Computed values

## Mg2La2Au2Si3Ge (C2)
vdW-DF2 results
near-Fermi-level density of states (DOS, window half-width ≈ 0.2 eV): 0.503 states/eV per atom

## Al4GaPAs4 (R3m)
r2SCAN results
theoretical band gap Eg: 1.70 eV

## ZrNb5N6 (P-6m2, #187)
r²SCAN+SOC results
heat of formation: -1.39 eV atom⁻¹

## Pt3TeSOSe3 (Cm, #8)
r²SCAN+rVV10 results
mean atomic volume: 20.2 Å³ per atom